Computed values

1. ordered Sn$_{0.5}$Ge$_{0.5}$O$_2$ in I4$_1$md: rigid-ion Morse (force field) energy of mixing from SnO2 and GeO2 in the P42/mnm structure 44.59 meV/atom
2. TiVO$_4$ (titanium vanadium oxide) in Pmn2$_1$, (100) surface plane, 7.4 Å slab: DFT-PBEsol work function 4.73 eV
3. Ge4Si3C in R3m, (11-20) surface, 3.7 Å film: DFT (LDA) electron affinity 4.28 eV
4. Ir3Pt in Pmmn, (010) surface, 7.7 Å film: DFT-PBEsol surface energy 3.01 J/m²
5. Sn$_2$GeSeTe$_2$ in P3m1, (11-20) surface plane, 4.3 Å slab: DFT-PBEsol ionization energy 4.67 eV
6. Al$_6$P$_2$AsSb$_3$ in Pmm2, substitutional Ru on the Al site (Ru$_{Al}$) (site 5 of 6), on 1 of 24 sublattice sites: DFT-PBE largest spin moment on one atom 0.645 μB
7. ordered GaP$_{0.6}$As$_{0.4}$ in I-4m2, (100) surface plane, 7.9 Å slab: DFT-PBE electron affinity 3.99 eV
8. intermetallic LiAuSn$_2$ in P-3m1, substitutional Cd on the Li site (Cd$_{Li}$), on 1 of 9 sublattice sites: DFT-PBEsol substitution energy 0.73 eV